Computed values

trigonal Cu2FeAlO4 (P-3m1, no. 164), (11-20) facet, 4.2 Å film by PBEsol+DMFT -> largest lasting moment of a d shell in the paramagnet 4.737 μB, largest instantaneous moment of a d shell 4.761 μB
Ti5Ni3Pd3Al (Imm2) by PET-OMat-S (machine-learned potential) -> formation energy -0.5 eV per atom